Simulation summary

- RuAsSe (P21), +3% biaxial strain in the (001) plane: r²SCAN-L calculated Eg (direct) 1.000 eV
- Cs3Cl2Br (P-6m2), -0.8% uniaxial strain along [0001]: PET-OMat-S (machine-learned potential) atomic volume 46.0 Å^3/atom
- YZn2SbO6 (R3): HSE (remark: doubtful) hole effective mass (harmonic mean over directions) 3.853 mₑ
- Si₄Ge₃Sn (Pmm2), +3% (010) biaxial strain: r²SCAN strain energy 21.56 meV/atom, mean biaxial stress (tension positive) 4.956 GPa
- Ti₂NbCoSi₄ (Pmmm): r²SCAN mean density of states in a window of roughly ±0.2 eV centred on EF 0.775 states/eV per atom
- Ag2AuSb4 (C2/m), +0.5% biaxial strain in the (001) plane: r²SCAN lattice constant a 7.851 Å, cell parameter along the b axis 4.580 Å, c 10.05 Å, mass density 8.522 g/cc, average nearest-neighbor distance 2.846 Å, minimum distance from Au to its nearest neighbors 2.801 Å
- Sr₂TeSe₂ (I4/mmm), at 3 GPa: LAK hole effective mass (harmonic mean over directions) 0.558 mₑ
- PuIr₃B₂ (P6/mmm), +2.4% (0001) biaxial strain: MACE-MPA-0 (machine-learned potential) strain energy 19.44 meV/atom, mean biaxial stress (tension positive) 9.280 GPa